Calculated properties

We ran DFT (r2SCAN) on Ba3SrPu2O9 in C2/m and found that its conduction-band effective mass is 40.00 m_e.
When magnesium hydrogen selenite in P2_1/c is calculated with DFT (r2SCAN), the conduction-band effective mass is 2.00 m_e.